* a-Si₃N₄ surface bearing 4.3 NH₂ groups and 4.3 NH groups per nm², reaction [C5H7O2]* + Ru(tmm)(CO)3 → [C5H7O2]Ru(tmm)(CO)2* + CO (Ru(tmm)(CO)3 = tricarbonyl(trimethylenemethane)ruthenium) at a full inhibitor layer of acetylacetone (enol) (bound by Hacac + NH2* → C5H7O2* + NH3; 3.4 per nm²), less one molecule per cell,, surface cell area 1.16 nm², p = 10 Pa: transition-state theory on optB88-vdW//r2SCAN+rVV10 (remark: not checked against measurements; an unconfirmed saddle; its edge-sharing tetrahedra may be unusually reactive; one patch of a glass that a learned potential made; the slab has a lower form; with estimated vibrations) log10 of the net rate per site in s⁻¹ at 150 °C, ignoring competing reactions -13.0, log10 of the net rate per site in s⁻¹ at 250 °C, ignoring competing reactions -10.6, log10 of the net rate per site in s⁻¹ at 350 °C, ignoring competing reactions -8.9
* amorphous HfO₂ film surface with an areal OH density of 6.7/nm², reaction O-[C5H13O2Si]* + HfCp2Me2 → O-Hf(C5H5)2Me* + [C5H13O2Si]Me* (HfCp2Me2 = bis(cyclopentadienyl)dimethylhafnium) at a full inhibitor layer of trimethoxy(propyl)silane (bound by Si(nPr)(OMe)3 + H* → SiC5H13O2* + CH4O; 2.5 per nm²), less one molecule per cell,, surface cell area 1.19 nm², p = 10 Pa: transition-state theory on ωB97M-V//r2SCAN+rVV10 (remark: not checked against measurements; an unconfirmed saddle; one patch of a glass that a learned potential made; the product can fall back, so it assumes a further step that takes 1 s; with estimated vibrations) log10 of the net rate per site in s⁻¹ at 150 °C, ignoring competing reactions -14.7, log10 of the net rate per site in s⁻¹ at 250 °C, ignoring competing reactions -12.3, log10 of the net rate per site in s⁻¹ at 350 °C, ignoring competing reactions -12.0
* bare W(110), reaction Hf(NMe2)4 → Hf(NMe2)3* + NMe2* (Hf(NMe2)4 = tetrakis(dimethylamido)hafnium) at a full inhibitor layer of methanethiol (bound by MeSH → CH3S* + ½ H2; 8.1 per nm²), 1.48 nm² cell, gas at 10 Pa: transition-state theory on r2SCAN+rVV10 (remark: not checked against measurements; from a constrained structure, not a true saddle; the final products' energy is unknown; with estimated vibrations) log10 of the net rate per site in s⁻¹ at 150 °C, ignoring competing reactions -62.8, log10 of the net rate per site in s⁻¹ at 250 °C, ignoring competing reactions -52.1, log10 of the net rate per site in s⁻¹ at 350 °C, ignoring competing reactions -44.9
* bare ruthenium(0001), reaction [C6H17N2Si]* + Hf(NEtMe)4 → NEtMe* + [C6H17N2Si]Hf(NEtMe)3* (Hf(NEtMe)4 = tetrakis(ethylmethylamido)hafnium) at a full inhibitor layer of bis(dimethylamino)dimethylsilane (bound by SiMe2(NMe2)2 → SiC6H17N2* + ½ H2; 1.9 per nm²), surface cell area 1.57 nm², p = 10 Pa: transition-state theory on r2SCAN+rVV10 (remark: not checked against measurements; from a constrained structure, not a true saddle; the final products' energy is unknown; with estimated vibrations) log10 of the net rate per site in s⁻¹ at 150 °C, ignoring competing reactions -34.2, log10 of the net rate per site in s⁻¹ at 250 °C, ignoring competing reactions -29.0, log10 of the net rate per site in s⁻¹ at 350 °C, ignoring competing reactions -25.4
* bare Mo(110), reaction MoO2Cl2 → MoOCl2* + O* at a full inhibitor layer of hexanethiol (bound by HexSH → C6H13* + S* + ½ H2; 2.6 per nm²), 1.54 nm² cell, gas at 10 Pa: transition-state theory on rev-vdW-DF2//r2SCAN+rVV10 (remark: not checked against measurements; from a constrained structure, not a true saddle; other bonds change too; the inhibitors move aside, over an unknown barrier; the product can fall back, so it assumes a further step that takes 1 s; with estimated vibrations) log10 of the net rate per site in s⁻¹ at 250 °C, ignoring competing reactions 1.6, log10 of the net rate per site in s⁻¹ at 400 °C, ignoring competing reactions 1.2, log10 of the net rate per site in s⁻¹ at 550 °C, ignoring competing reactions -0.7
* amorphous SiO₂ film surface with an areal OH density of 4.1/nm², reaction [C2H3O2]* + Ru(acac)2(CO)2 → [C2H3O2]Ru(acac)2(CO)* + CO (Ru(acac)2(CO)2 = bis(acetylacetonato)dicarbonylruthenium) at a full inhibitor layer of acetic acid (bound by AcOH + OH* → C2H3O2* + H2O; 3.4 per nm²), surface cell area 1.45 nm², p = 10 Pa: transition-state theory on r2SCAN+rVV10 (remark: not checked against measurements; an unconfirmed saddle; crowded by its periodic images; one patch of a glass that a learned potential made; the separated products may be too high; the slab has a lower form; with estimated vibrations) log10 of the net rate per site in s⁻¹ at 150 °C, ignoring competing reactions -20.3, log10 of the net rate per site in s⁻¹ at 250 °C, ignoring competing reactions -17.2, log10 of the net rate per site in s⁻¹ at 350 °C, ignoring competing reactions -15.1
* Si(100)-(2×1), with one Cl on each dimer atom, reaction B2H6 → B2H5* + H* (opening one of the surface's Si-Si bonds), 1.18 nm² cell, gas at 10 Pa: transition-state theory on HSE06-D3(BJ)//r2SCAN+rVV10 (remark: r2SCAN+rVV10 missed its lab check on sticking probabilities; the product can fall back, so it assumes a further step that takes 1 s; with estimated vibrations) log10 of the net rate per site in s⁻¹ at 150 °C, ignoring competing reactions -25.8, log10 of the net rate per site in s⁻¹ at 250 °C, ignoring competing reactions -20.7, log10 of the net rate per site in s⁻¹ at 350 °C, ignoring competing reactions -18.7, log10 of the net rate per site in s⁻¹ at 450 °C, ignoring competing reactions -17.7
* amorphous Al₂O₃ film surface with an areal OH density of 7.2/nm², reaction [C2H3O2]* + MoOCl4 → Cl* + [C2H3O2]MoOCl3* at a full inhibitor layer of acetic acid (bound by AcOH + OH* → C2H3O2* + H2O; 5.4 per nm²), surface cell area 1.11 nm², p = 10 Pa: transition-state theory on optB88-vdW//r2SCAN+rVV10 (remark: not checked against measurements; an unconfirmed saddle; one patch of a glass that a learned potential made; other bonds change too; the product can fall back, so it assumes a further step that takes 1 s; the reference layer relaxed to a lower form; the slab has a lower form; with estimated vibrations) log10 of the net rate per site in s⁻¹ at 250 °C, ignoring competing reactions -17.1, log10 of the net rate per site in s⁻¹ at 400 °C, ignoring competing reactions -16.3, log10 of the net rate per site in s⁻¹ at 550 °C, ignoring competing reactions -15.8
* clean TiN (100) facet, reaction [C6H6N]* + HfCl4 → Cl* + [C6H6N]HfCl3 at a full inhibitor layer of aniline (bound by aniline → C6H6N* + ½ H2; 4.5 per nm²), surface cell area 1.78 nm², p = 10 Pa: transition-state theory on optB88-vdW//r2SCAN+rVV10 (remark: not checked against measurements; from a constrained structure, not a true saddle; in the adsorbed product the ligand only bridges to the surface; other bonds change too; the constraint may raise the top; with estimated vibrations) log10 of the net rate per site in s⁻¹ at 150 °C, ignoring competing reactions -16.5, log10 of the net rate per site in s⁻¹ at 250 °C, ignoring competing reactions -13.6, log10 of the net rate per site in s⁻¹ at 350 °C, ignoring competing reactions -11.5
* bare copper(111), reaction Ta(NMe2)5 → C10H29N5Ta* + H* (by C-H scission; Ta(NMe2)5 = pentakis(dimethylamido)tantalum) at a full inhibitor layer of acetic acid (bound by AcOH → C2H3O2* + ½ H2; 6.7 per nm²), surface cell area 1.48 nm², p = 10 Pa: transition-state theory on r2SCAN+rVV10 (remark: not checked against measurements; a higher saddle may lie on the way; a product has no bond to the surface, and might desorb; assumes that the H is carried off; the inhibitors move aside, over an unknown barrier; with estimated vibrations) log10 of the net rate per site in s⁻¹ at 150 °C, ignoring competing reactions -25.8, log10 of the net rate per site in s⁻¹ at 250 °C, ignoring competing reactions -21.3, log10 of the net rate per site in s⁻¹ at 350 °C, ignoring competing reactions -18.1
* model Ru native oxide: disordered RuO₂ overlayer on Ru(0001), 3.8 OH per nm², reaction MoCl5 → MoCl4* + Cl*, surface cell area 1.57 nm², p = 10 Pa: transition-state theory on optB88-vdW//r2SCAN+rVV10 (remark: r2SCAN+rVV10 missed its lab check on sticking probabilities; a lower path may exist; includes a change of the surface's moments; includes a rearrangement of the surface; its electronic state is in doubt; one patch of a glass that a learned potential made; other bonds change too; the product can fall back, so it assumes a further step that takes 1 s) log10 of the net rate per site in s⁻¹ at 150 °C, ignoring competing reactions 0.3, log10 of the net rate per site in s⁻¹ at 250 °C, ignoring competing reactions 0.2, log10 of the net rate per site in s⁻¹ at 350 °C, ignoring competing reactions 0.1, log10 of the net rate per site in s⁻¹ at 450 °C, ignoring competing reactions 0.1
* bare cubic TaN(100), distorted, reaction BuPO3H2 → O2P(OH)Bu* + H* (by O-H scission, with the H going to the surface's N; BuPO3H2 = butylphosphonic acid), surface cell area 1.54 nm², p = 10 Pa: transition-state theory on optB88-vdW//r2SCAN+rVV10 (remark: r2SCAN+rVV10 missed its lab check on sticking probabilities; a structure isn't fully relaxed; an upper limit; its electronic state is in doubt; no saddle was found; the adsorbed molecule has all but reacted; the ideal slab's distortion is peculiar to this cell) log10 of the net rate per site in s⁻¹ at 150 °C, ignoring competing reactions 4.3, log10 of the net rate per site in s⁻¹ at 250 °C, ignoring competing reactions 4.3, log10 of the net rate per site in s⁻¹ at 350 °C, ignoring competing reactions 4.3, log10 of the net rate per site in s⁻¹ at 450 °C, ignoring competing reactions 4.2
* hydroxylated monoclinic ZrO2(-111), with 4.5 bridging OH per nm², reaction O-H* + Hf(MeCp)2Me(OMe) → O-Hf(MeCp)2Me* + MeOH (Hf(MeCp)2Me(OMe) = methoxo(methyl)bis(methylcyclopentadienyl)hafnium), 1.33 nm² cell, gas at 10 Pa: transition-state theory on ωB97M-V//r2SCAN+rVV10 (remark: r2SCAN+rVV10 missed its lab check on sticking probabilities; a lower path may exist; includes a rearrangement of the surface) log10 of the net rate per site in s⁻¹ at 150 °C, ignoring competing reactions 4.1, log10 of the net rate per site in s⁻¹ at 250 °C, ignoring competing reactions 4.1, log10 of the net rate per site in s⁻¹ at 350 °C, ignoring competing reactions 3.8, log10 of the net rate per site in s⁻¹ at 450 °C, ignoring competing reactions 2.9
* bare C54-TiSi2(001), reaction AcOH → C2H3O2* + H* (by C-H scission; AcOH = acetic acid), 1.57 nm² cell, gas at 10 Pa: transition-state theory on r2SCAN+rVV10 (remark: this method missed its lab check on sticking probabilities; assumes that the H is carried off; includes a rearrangement of the surface; other bonds change too; the slab has a lower form; with estimated vibrations) log10 of the net rate per site in s⁻¹ at 150 °C, ignoring competing reactions -6.4, log10 of the net rate per site in s⁻¹ at 250 °C, ignoring competing reactions -2.7, log10 of the net rate per site in s⁻¹ at 350 °C, ignoring competing reactions -0.1, log10 of the net rate per site in s⁻¹ at 450 °C, ignoring competing reactions 1.3
* Cu₂O(100) with a bridging OH density of 5.6 nm⁻², as a model of the native oxide on Cu, reaction [C4H9O3P]H* + Hf(NMe2)4 → [C4H9O3P]Hf(NMe2)3* + HNMe2 (Hf(NMe2)4 = tetrakis(dimethylamido)hafnium) at a full inhibitor layer of butylphosphonic acid (bound by BuPO3H2 + OH* → PC4H10O3* + H2O; 5.6 per nm²), surface cell area 1.43 nm², p = 10 Pa: transition-state theory on rev-vdW-DF2//r2SCAN+rVV10 (remark: not checked against measurements; from a constrained structure, not a true saddle; the final products' energy is unknown; with estimated vibrations) log10 of the net rate per site in s⁻¹ at 150 °C, ignoring competing reactions -68.3, log10 of the net rate per site in s⁻¹ at 250 °C, ignoring competing reactions -56.3, log10 of the net rate per site in s⁻¹ at 350 °C, ignoring competing reactions -48.1
* bare cobalt(0001), reaction Hf(NMe2)4 → Hf(NMe2)3* + NMe2* (Hf(NMe2)4 = tetrakis(dimethylamido)hafnium) at a full inhibitor layer of ethanol (bound by EtOH → C2H5O* + ½ H2; 5.4 per nm²), less one molecule per cell,, surface cell area 1.47 nm², p = 10 Pa: transition-state theory on r2SCAN+rVV10 (remark: not checked against measurements; an unconfirmed saddle; the product can fall back, so it assumes a further step that takes 1 s; the reference layer relaxed to a lower form; with estimated vibrations) log10 of the net rate per site in s⁻¹ at 150 °C, ignoring competing reactions -32.9, log10 of the net rate per site in s⁻¹ at 250 °C, ignoring competing reactions -30.1, log10 of the net rate per site in s⁻¹ at 350 °C, ignoring competing reactions -28.2
* amorphous TiO₂ film surface with an areal OH density of 4.1/nm², reaction MoCl5 → MoCl4* + Cl* (with one of the surface's O pulled off it and onto the Mo), surface cell area 1.46 nm², p = 10 Pa: transition-state theory on rev-vdW-DF2//r2SCAN+rVV10 (remark: this method missed its lab check on sticking probabilities; a higher saddle may lie on the way; includes a surface proton's move; one patch of a glass that a learned potential made; other bonds change too; the product can fall back, so it assumes a further step that takes 1 s) log10 of the net rate per site in s⁻¹ at 150 °C, ignoring competing reactions 4.2, log10 of the net rate per site in s⁻¹ at 250 °C, ignoring competing reactions 2.2, log10 of the net rate per site in s⁻¹ at 350 °C, ignoring competing reactions -0.4, log10 of the net rate per site in s⁻¹ at 450 °C, ignoring competing reactions -2.3